rhombohedral SrCdS$_2$O$_8$ (R$\bar{3}$, rhombohedral), in the SrMgS$_2$O$_8$ lattice / DFT-PBEsol / static k value 9
orthorhombic KNa$_2$ZnH$_5$ (Immm, orthorhombic), -1.5% biaxial strain parallel to (001) / DFT (r2SCAN) / static k value 13
triclinic AuGaTe$_2$ (P1, triclinic) / DFT (r2SCAN) (remark: doubtful: it relaxed to a cell whose proportions differ from the given one's by over 8%) / static k value 12
beta-hafnium molybdate (C2/c, monoclinic), +2% biaxial strain parallel to (001) / DFT (r2SCAN) / static k value 14
orthorhombic BiSbIn$_2$O$_6$ (Pmn2$_1$, orthorhombic), uniaxial strain ε = -1% along [001] / DFT-PBEsol / static k value 49
HgGaAlS3Se (P1), -3% biaxial strain in the (010) plane, other dimensions held / DFT (r2SCAN) / static k value 10
BaAu2SnS4 (I222) / DFT-PBEsol (remark: doubtful) / static k value 14
monoclinic SrPbHgO$_2$ICl (Cm, monoclinic) / DFT-PBEsol / static k value 14
GaGeO3 (P-31m) / DFT (r2SCAN) / static k value 9
rhombohedral MgLa$_2$SiO$_6$ (R$\bar{3}$, rhombohedral) / DFT (r2SCAN) / static k value 25
tetragonal ordered Ba$_{0.25}$Ca$_{0.75}$Se (P4/mmm, tetragonal), at 4 GPa / DFT (r2SCAN) / static k value 12
Mg2Zr3O8 (C2/m) / DFT (r2SCAN) / static k value 18
cubic Rb$_3$RhH$_6$ (Fm$\bar{3}$m, cubic), uniaxial strain ε = -0.8% along [110] / DFT (r2SCAN) / static k value 7
orthorhombic ordered Cd$_{0.5}$Hg$_{0.25}$Zn$_{0.25}$Se$_{0.25}$S$_{0.75}$ (Pmm2, orthorhombic) / DFT-PBEsol (remark: doubtful) / static k value 13
monoclinic GeSe$_2$O$_6$ (P2$_1$/c, monoclinic), +0.5% biaxial strain parallel to (100) / DFT (r2SCAN) / static k value 7
orthorhombic Li$_4$CuNBrCl (Imm2, orthorhombic), +0.5% biaxial strain parallel to (010) / DFT (r2SCAN) / static k value 9